DFT results

formula & space group & system & method & remark & result \\
\hline
Sb$_{2}$Se$_{3}$ & No. 62 & +1.5% biaxial strain in the (100) plane & PET-MAD-S 1.6+D3(BJ) (machine-learned potential) & - & strain-induced change in total energy 2.148 meV/atom; mean in-plane stress σ$_{∥}$ (positive = tensile) 0.810 GPa \\
MgZnO2 & I41/amd & +1% uniaxial strain along [100] & PET-OMAD-S (machine-learned potential) & - & strain-induced change in total energy 0.562 meV/atom; stress along the uniaxial loading direction (positive for tension) 1.843 GPa \\
ordered Ba$_{0.5}$Ca$_{0.5}$TiO$_{3}$ & No. 225 & -1.5% biaxial strain in the (111) plane & r2SCAN & - & strain-induced change in total energy 6.856 meV/atom; mean in-plane stress σ$_{∥}$ (positive = tensile) -6.161 GPa \\
PtNi$_{3}$Si$_{4}$ & No. 6 & +2.4% biaxial strain in the (010) plane & GFN1-xTB (tight binding) & doubtful: it relaxed to a cell whose proportions differ from the given one's by over 8% & strain-induced change in total energy 4.465 meV/atom; mean in-plane stress σ$_{∥}$ (positive = tensile) 2.010 GPa \\
TaPO$_{5}$ & No. 15 & -2.4% biaxial strain in the (100) plane & CHGNet 0.3.0 (machine-learned potential) & - & strain-induced change in total energy 7.889 meV/atom; mean in-plane stress σ$_{∥}$ (positive = tensile) -3.905 GPa \\
ordered TiTa$_{0.5}$Nb$_{0.5}$Ru$_{2}$ & No. 123 & +2.4% biaxial strain in the (001) plane, other dimensions held & PBEsol & doubtful & strain-induced change in total energy 25.49 meV/atom \\
ordered Hf$_{0.2}$Zr$_{0.8}$O$_{2}$ & No. 139 & -2.25% biaxial strain in the (001) plane & SevenNet-l3i5+D3(BJ) (machine-learned potential) & - & strain-induced change in total energy 15.62 meV/atom; mean in-plane stress σ$_{∥}$ (positive = tensile) -9.398 GPa \\
AlB2-type TaB$_{2}$ & - & -0.75% biaxial strain in the (0001) plane & PET-OMat-S (machine-learned potential) & - & strain-induced change in total energy 1.807 meV/atom; mean in-plane stress σ$_{∥}$ (positive = tensile) -4.110 GPa \\
Fe$_{3}$Co$_{2}$O$_{5}$ & No. 166 & -0.5% uniaxial strain along [0001] & PET-OMat-S (machine-learned potential) & doubtful: it relaxed to a cell whose proportions differ from the given one's by over 8% & strain-induced change in total energy 0.096 meV/atom; stress along the uniaxial loading direction (positive for tension) -0.669 GPa \\
ordered Hg$_{0.25}$Zn$_{0.75}$S$_{0.5}$Te$_{0.5}$ & No. 156 & -1% biaxial strain in the (0001) plane & PBEsol & - & strain-induced change in total energy 1.703 meV/atom; mean in-plane stress σ$_{∥}$ (positive = tensile) -1.007 GPa \\
ScAlSi$_{2}$O$_{7}$ & No. 5 & +1.5% biaxial strain in the (100) plane & PBE & - & strain-induced change in total energy 3.422 meV/atom; mean in-plane stress σ$_{∥}$ (positive = tensile) 3.651 GPa \\
ordered In$_{0.75}$Al$_{0.25}$N & No. 6 & +3% biaxial strain in the (001) plane & PBEsol & - & strain-induced change in total energy 19.32 meV/atom; mean in-plane stress σ$_{∥}$ (positive = tensile) 7.306 GPa \\